Simulation summary

Task: estimate the HSE06-D3//r2SCAN+rVV10 result for ClF3 on the (111) face of fluorinated bixbyite Y2O3 with 3.1 bridging F/nm² (coverage 0.52 per nm², reacted: split into F2Cl (on Y) and F (on Y), 1 Cl-F bond opened) (remark: not checked against measurements; other products may be lower).
Answer: reactive adsorption energy from the gas (negative if exothermic) -4.31 eV

Task: estimate the DFT (r2SCAN) result for P trapped at a vacancy of Si in TiSi2 (#63) (energetically preferred Si site, 2 Si and 6 Ti in the coordination shell of P).
Answer: QTAIM atomic charge q(P) -1.46 e and V_Bader(P) 18.7 Å3

Q: What does DFT (r2SCAN) give for an O atom (bonded to 1 In and 2 Ga; 2.62 Å from the defect) at interstitial H (charge -1; as H on metal; nearest metals In at 1.8 Å, Ga at 2.0 Å, Zn at 2.0 Å, Ga at 2.8 Å and Ga at 3.1 Å) in a-InGaZnO (In:Ga:Zn = 3:2:1) (remark: such values missed their lab check; a learned potential made the glass; usually not the lowest form at this charge; the sign means little, as η is near 1)?
A: The ¹⁷O quadrupolar coupling constant C_Q is -4.31 MHz and the EFG tensor asymmetry is 0.90.

Q: What does hybrid DFT (HSE06) give for Os on Zn's site in wurtzite ZnO (P63mc) (charge +3, spin 1/2, about Cs symmetry, nucleus: O with 1 Os at 2.02 Å and 3 Zn at 2.06 to 2.08 Å, 2.02 Å from the atom with the most spin)?
A: The net p-electron spin within the atom's projector augmented-wave sphere is 0.037 electrons.